First-principles data

HSE12s gives the Al$_{2}$Zn$_{2}$Au$_{5}$(001) surface (C2/m) (10.4-Å-thick slab) (remark: doubtful: it includes the strain energy of another functional's geometry) a surface energy γ of 0.7 J/m^2. PET-OMat-S (machine-learned potential) predicts that the (001) surface of Hf2NiC (Cmcm) (10.1 Å film) has a surface energy γ of 2.3 J/m^2. SOGGA gives the GaNiPtSc(10-10) surface (P6$_{3}$mc) (14.4-Å-thick slab) (remark: doubtful: it includes the strain energy of another functional's geometry) a surface energy γ of 2.2 J/m^2. r2SCAN+SOC predicts that the SnGaHf$_{4}$N$_{2}$(11-20) surface (P-6m2) (6.4-Å-thick slab) (remark: doubtful: it includes the strain energy of another functional's geometry) has a surface energy γ of 1.7 J/m^2.